transition-state theory on optB88-vdW//r²SCAN+rVV10 predicts that the reaction [C4H9O3P]H* + Mo(NtBu)2(NMe2)2 → [C4H9O3P]Mo(NtBu)2(NMe2)* + HNMe2 (Mo(NtBu)2(NMe2)2 = bis(tert-butylimido)bis(dimethylamido)molybdenum) at a full inhibitor layer of butylphosphonic acid (bound by BuPO3H2 + OH* → PC4H10O3* + H2O; 3.4 per nm²) on amorphous SiO2 film surface with an areal OH density of 4.1/nm² (cell footprint 1.45 nm², gas pressure set to 10 Pa) (remark: not checked against measurements; from a constrained structure, not a true saddle; one patch of a glass that a learned potential made; the slab has a lower form; with estimated vibrations) has a log10(net TOF / s⁻¹) at 150 °C, without competing reactions of 4.1, a log10(net TOF / s⁻¹) at 250 °C, without competing reactions of 3.6 and a log10(net TOF / s⁻¹) at 350 °C, without competing reactions of 2.1.